crystal	case	method	remark	result
SiH3 adsorbed on Si-terminated MnP-type RhSi(011) (axes b < a < c) precovered with 20.2 Rh per nm²	1.58 nm² cell	optB88-vdW//rev-vdW-DF2	the same calculation in rev-vdW-DF2 missed its lab check on clean surfaces	formation energy relative to SiH4(g) and H2(g) -2.41 eV
atomic N adsorbed on Ru/Si-terminated CsCl-type RuSi(110) precovered with 14.4 Si per nm²	cell cross-section 0.97 nm^2	r2SCAN+rVV10//rev-vdW-DF2	the same calculation in rev-vdW-DF2 missed its lab check on clean surfaces; the surface itself rearranges	formation energy relative to NH3(g) and H2(g) -0.13 eV; weakening of adsorption relative to the clean surface (positive if weaker) -0.96 eV
C2H5 on the DMBD-covered Ru(0001) surface (1.3 DMBD nm⁻²)	1.59 nm² cell, dmbd: 2,3-dimethylbutadiene	rev-vdW-DF2	this method missed its lab check on clean surfaces	formation energy relative to CH4(g) and H2(g) 0.91 eV
interstitial C near the interface of SiO2 on 4H-SiC(1-100)	1.0 Å into the amorphous SiO2 from interface 2, bonded to 1 C + 1 O at charge +2, bonded to 1 C + 1 O + 1 Si at charge -2, Fermi level at the VBM of 4H-SiC, against graphite	HISS	one site in one model; includes a wider rearrangement of the stack; the defect moves or rebonds away from this site; not converged with the cell's size; not checked against measurements	ΔHf (q = 0) 1.24 eV
interstitial H in amorphous In-Y oxide (In:Y = 5:1)	mean over sites, Fermi level at the conduction band minimum, against ½H2	HISS	a learned potential made the glass; not checked against measurements; some of its traps are shallow in r2SCAN, and may ionise in a larger cell	charged-state formation energy (q = -1) 0.47 eV
Cl_i defect in amorphous Ga-Zn oxide, cation ratio Ga:Zn = 5:1	site average, EF at the conduction-band edge, referenced to ½Cl2	DFT-HSE06	a learned potential made the glass; not checked against measurements	charged-state formation energy (q = -1) -1.13 eV
Ga vacancy (V_Ga) near the heterojunction of pseudomorphic Al0.5Ga0.5N with GaN(0001)	4.1 Å into the Al0.5Ga0.5N from interface 1, the Ga face, (0001), of GaN against Al0.5Ga0.5N, at a site bonded to 4 N, Fermi level at the VBM of GaN, against α-Ga	DFT-HSE06	one site in one model; a broken-symmetry spin state; a hybrid's energy for a metal is a doubtful reference; not checked against measurements	ΔHf (q = +1) 7.16 eV
SiHCl2(ads) on Si-terminated t-WSi2(112) (O precoverage = 14.5 nm⁻²)	cell cross-section 1.24 nm^2	optB88-vdW//rev-vdW-DF2	the same calculation in rev-vdW-DF2 missed its lab check on clean surfaces; the surface itself rearranges; the layer rearranges into a higher form than its reference, and a lower one may exist; an adsorbed state may be short-lived; the layer has a lower arrangement that the search missed; may include a further rebuilding of the surface	formation energy E_f with respect to gaseous HCl, SiH4 and H2 -1.10 eV; weakening of adsorption relative to the clean surface (positive if weaker) 1.65 eV